Simulation summary

## gallium dangling bond back-bonded to three N atoms with an H atom added, near the interface of HfO2 on GaN(0001), 0.7 Å into the GaN from interface 1, the Ga face, (0001), of GaN against HfO2
r²SCAN results
remark: one site in one model; a lower structure may be missing; not checked against measurements
hydrogen binding energy (> 0 if bound) relative to the interstitial 5.1 Å within GaN, EF at mid-gap of GaN: 0.72 eV
binding energy of H (positive for bound) referenced to the H interstitial 5.1 Å deep in GaN, EF at the conduction-band minimum of GaN: 2.90 eV

## Mg on Ga's site with added H near the interface of Al2O3 on GaN(0001), 3.5 Å into the GaN from interface 1, the Ga face, (0001), of GaN against Al2O3
HSE results
remark: one site in one model; its depth differs with its charge; not checked against measurements
Eb,H (positive if bound) w.r.t. interstitial H 5.1 Å into GaN at EF = EV(GaN): 0.52 eV
hydrogen binding energy (> 0 if bound) relative to the interstitial 5.1 Å within GaN, EF at mid-gap of GaN: 1.42 eV
binding energy of H (positive for bound) referenced to the H interstitial 5.1 Å deep in GaN, EF at the conduction-band minimum of GaN: 0.74 eV